When a nearest-neighbor H_i–O_i pair in ferroelectric orthorhombic HfO2 (charge 0, spin 1/2, about C1 symmetry, nucleus: Hf with 8 O at 2.07 to 2.25 Å, 2.22 Å from the atom with the most spin) is calculated with DD-PBE0 on HSE06 geometries (remark: this charge is never the stable one; the electron may be partly the host's own; the isotropic part lacks core polarization), the A_iso(¹⁷⁷Hf) is -20.8 MHz and the ¹⁷⁷Hf anisotropic hyperfine parameter b (A∥ = a + 2b) is -1.00 MHz.